Formula  Space group  Case  Functional  Remark  Workfunction [eV]
Hf-Ti-In compound Hf3Ti2In3  P63/mcm  (10-10) face, film thickness 14.2 Å  GGA-PBEsol  -  4.59
CaMg2Ir  Cmcm  (110) surface, 11.7 Å film  v2-sregTM  -  3.61
zirconium carbide (Zr3C2)  R-3m  (11-20) face, film thickness 9.9 Å  r²SCAN  -  2.99
calcium tin oxide (Ca6Sn2O)  P-3m1  (0001) face, film thickness 11.3 Å  HISS  -  3.23
palladium zinc boride (Pd6Zn2B)  Fm-3m  (111) face, film thickness 18.3 Å  HSE  -  4.62
Ca-Pd-Au compound Ca2Pd2Au3  C2/m  (100) face, film thickness 13.4 Å  LDA  -  3.36
Fe-Pt-Pd-Ni compound Fe5Pt3PdNi  P4mm  (110) face, film thickness 3.8 Å  r²SCAN  -  4.78
RhPt2B  Pmmn  (100) surface, 8.3 Å film  r2SCAN+SOC  doubtful: the cells may differ in a second way, such as a distortion that only some of them made, so their differences needn't come from the stated change  5.22
Ru-Pt-Ag compound Ru2PtAg  R3m  (11-20) face, film thickness 5.4 Å  BEEF-vdW  -  4.77
ZrPd2Cu  -  (100) film, about 8 Å thick ({110} on the underlying tetragonal axes), with Au for the outermost Cu  LDA  -  4.27
Zr2AuAg  P4/mmm  (110) surface, 6.5 Å film  HSEsol+SOC  -  3.82
Co-Ni-Ga compound Co5NiGa6  Cmmm  (010) face, film thickness 6.0 Å  r²SCAN  doubtful  4.75
Mg3La2Zn3  R3m  (11-20) surface, 12.5 Å film  r²SCAN  -  3.44
LaRu2GeSi  I4mm  (100) surface, 8.5 Å film  optPBE-vdW  -  4.31
In-Sn-Bi compound InSn3Bi  P21/m  (010) face, film thickness 8.0 Å  HSE  doubtful: the cells may differ in a second way, such as a distortion that only some of them made, so their differences needn't come from the stated change  4.12
Pd-Au-Ag compound Pd2Au2Ag3  C2/m  (100) face, film thickness 8.8 Å  MS-B86bl  doubtful  4.33
Ag-Al compound Ag3Al5  Cm  (010) face, film thickness 4.4 Å  r²SCAN  -  4.38
HfPd5In4  P4/mmm  (110) surface, 9.4 Å film  r2SCAN+SOC  -  4.41
vanadium tin selenide (VSn2Se6)  C2/m  2D slab, 1-layer slab  r2SCAN+D3(BJ)  -  5.86
copper zinc telluride (CuZnTe2)  P3m1  (11-20) face, film thickness 4.1 Å  HSEsol  -  5.78
Mg-Sc-Rh-Zn compound MgScRhZn  F-43m  (110) face, film thickness 9.0 Å  GGA-PBEsol  -  3.56
Mg-Gd compound Mg3Gd  Fm-3m  (110) face, film thickness 7.7 Å  optB86b-vdW+U+SOC  not the ground state  3.77
lanthanum cobalt antimonide (LaCoSb2)  P4/nmm  (100) face, film thickness 10.9 Å  HISS  doubtful  3.92
BeGeSb2  I-42d  (110) face, film thickness 6.2 Å  r2SCAN+D3(BJ)  -  4.90
Ru-Pt-Al compound Ru2PtAl3  Cmmm  (010) face, film thickness 12.6 Å  r2SCAN+D3(BJ)  -  4.81
platinum aluminum germanide (PtAl4Ge)  -  (101)-cut slab, ≈14-Å-thick layer with the outermost Al substituted by Ga, indices in the ordered crystal's lattice basis  HSE  -  4.01
Sc-Zr-Zn compound Sc2ZrZn  P4/mmm  (110) face, film thickness 6.8 Å  optB88-vdW  -  3.65
barium yttrium bismuth sulfide (Ba2Y2Bi2S)  I4/mmm  (100) face, film thickness 10.3 Å  r²SCAN  -  2.59
U2SbN2  P-3m1  (11-20) face, film thickness 7.6 Å  GGA-PBEsol  -  3.34
Hf-Ti-Cu compound HfTiCu  P4/nmm  (110) face, film thickness 6.5 Å  LDA  -  3.66
Zr-Co-Ag compound Zr4CoAg  P4/mcc  (101) face, film thickness 8.3 Å  GAM  -  3.36
Mo-Pd compound Mo2Pd3  I4/mmm  (110) face, film thickness 7.7 Å  r²SCAN  -  4.56